Calculated properties

We ran HSE06 on a Si-for-Al substitution complexed with a Ca-for-Al substitution in α-Al2O3 (charge +1, spin 1/2, about C1 symmetry, nucleus: Ca with 6 O at 2.06 to 2.36 Å, part of the defect, 4.07 Å from the atom with the most spin) (remark: the isotropic part lacks core polarization) and found that its smallest principal ⁴³Ca hyperfine interaction constant by absolute value is -8.64 MHz, its intermediate-magnitude principal value of the ⁴³Ca hyperfine tensor is -8.65 MHz and its largest principal ⁴³Ca hyperfine interaction constant by absolute value is -19.1 MHz.